Simulation summary

Sn5Mg2 (space group P4/mbm), Pb_Sn center (site 1 of 2), dopant: Pb, 10% by optB88-vdW (remark: doubtful) → electronic DOS in a window of about ±0.4 eV centered on the Fermi energy 0.463 states/eV per atom
Al3Ga2N2P3 (space group P1), Ga_Al^0 center (site 2 of 3), 30-atom cell, μi = μi(pure element) by DFT (PBEsol) → formation energy 0.68 eV
Ni3HfGe2 (space group P63/mmc), (10-10) slab, t_film = 3.5 Å by GAM → electronic DOS in a window of about ±0.2 eV centered on the Fermi energy 1.024 states/eV per atom
Al4GaAsSb4 (space group R3m), (11-20) slab, t_film = 6.4 Å by r2SCAN meta-GGA → IP 5.18 eV